Computed values

PBEsol on HSE06 geometries predicts that the model's 64 N atoms bonded to four Ga in the GaN in a stack of SiO$_2$ on polar-face GaN (remark: atoms' shifts narrowly missed their lab check; one small model of the interface) has a mean initial-state N 1s core-level shift (CLS), referenced to the average BE inside the GaN of -0.03 eV, a lowest initial-state N 1s BE shift with respect to the average line position in the GaN interior of -0.67 eV and a max ΔBE(N 1s), initial state only, vs. the mean line inside the GaN of 0.47 eV.
r²SCAN gives Ti on an interstitial site at the Shockley partial with a 90° angle between Burgers vector and dislocation line in elemental silicon (Si) (space group Fd$\bar{3}$m) (Burgers vector 1/6⟨112⟩, line along ⟨110⟩, glide plane (111), core structure: glide set, with the double-period reconstruction, one defect per 15.4 Å of line) (remark: this method missed its lab check) a dislocation binding energy for a Fermi level 0.07 eV above the valence band maximum, positive if attractive of 0.42 eV and a dislocation binding energy for a Fermi level 0.59 eV above the valence band maximum, positive if attractive of 0.43 eV.
ωB97M-V//ωB97X-D3(BJ) gives the gas-phase dissociative electron attachment e⁻ + SeO2 → SeO + O⁻ (remark: not checked against measurements) a thermochemical threshold E$_{th}$(0 K) of 2.50 eV.
ωB97M-V//ωB97X-D3(BJ) predicts that gaseous Se(OH)(OEt) (name: ethoxo(hydroxo)selenium) (remark: not checked against measurements; spin-contaminated) has a vertical detachment energy (VDE) of the anion of 2.76 eV.
RPBE+D4 predicts that interstitial F at the coincidence interface of Al-terminated θ-CuAl2(001) with two sheets of graphene (1.08 nm² per solute atom, 3:20 coincidence of surface unit cells, 15° in-plane rotation, strain in graphene of 3.5% and -0.4%) (remark: not checked against measurements; an idealized interface, with no sites tried inside the graphene) has a ground-state-site segregation energy from an interstitial site in bulk CuAl$_2$ (negative if energetically favourable) of -1.53 eV.
r²SCAN+rVV10 predicts that a freestanding (100)-oriented Hf$_{0.5}$Zr$_{0.5}$O$_2$ thin film 6 cation layers thick, cut from the ferroelectric orthorhombic Pca2_1 phase (polarized along c, alternating planes of hafnium and zirconium, 2 oxygen per 26 Å² of each face exchanged for 2 fluorine apiece) (remark: not checked against measurements) has a polar displacement at the film centre normalised to bulk, projected on the bulk polarisation direction of 101 %, a magnitude of the in-plane relative cation–anion displacement in the middle of the slab of 0.290 Å and a u$_{cation}$ − u$_{anion}$ at the slab center, projected on the normal pointing to the positive face of 0.006 Å.
rev-vdW-DF2 predicts that AlH(CH$_3$)Cl(a) → AlHCl(a) + CH$_3$(a), NiAl(110), Al/Ni termination (remark: this method missed its lab check) has a forward barrier E$_a$,fwd, referenced to the adsorbed reactant of 0.77 eV and an E$_{TS}$ relative to the gas-phase reactant of -1.17 eV.
r²SCAN + Boltzmann transport with a constant mean free path predicts that CdCu$_2$Zr (space group Fm$\bar{3}$m) (r2SCAN-relaxed structure) (remark: this method missed its lab check) has a Hall carrier density at 295 K from the absolute value of the average Hall coefficient of 1.67 ×10²² cm⁻³ and a Hall mobility μ$_H$ at 295 K per nanometer of mean free path of 2.36 cm²/(V s).